Computed values

formula	symmetry	theory	ΔE$_{f}$ [eV per atom]
LiNaO$_{4}$S	I$\bar{4}$	TM	-1.90